First-principles data

Task: estimate the B3LYP-D4/C-PCM result for HF attack on an InCl2(H2O)-AsH2 cluster representing InAs with In–As bond rupture in aqueous medium (microsolvated by 3 extra waters, 1 mol/L etchant, metal binds the entering ligand first) (remark: this method missed its lab check; the metal has fewer neighbors than in many solids, so may react far more easily than its film; the metal may hold too few waters; ωB97M-V's barriers on metals are below measured ones).
Answer: free energy difference at 25 °C between the two points that fix the ωB97M-V barrier (upper minus lower) 58.9 kJ mol⁻¹